Simulation summary

| compound | case | method | remark | Ru 3d5/2 BE (vs. EF, one-point calibration to experiment) [eV] | Ru 3d5/2 BE shift from the substrate signal [eV] | initial-state contribution to the Ru 3d5/2 core-level shift relative to the substrate peak [eV] | final-state contribution to the Ru 3d5/2 core-level shift relative to the substrate peak [eV] |
|---|---|---|---|---|---|---|---|
| pristine ruthenium (0001) substrate | surface Ru atom (bonded to H and 9 Ru; level with the adsorbate-free surface's top heavy atom; one of 2 alike) beside the adsorbed product of the step EtSH → SEt* + H* (EtSH dissociates at a bond to H), adsorbed at an areal density of 0.99/nm² | r2SCAN ΔSCF on r2SCAN+rVV10 geometries | its lab check passed, but had no case like this; the product may have lower forms | 279.68 | -0.31 | -0.24 | -0.07 |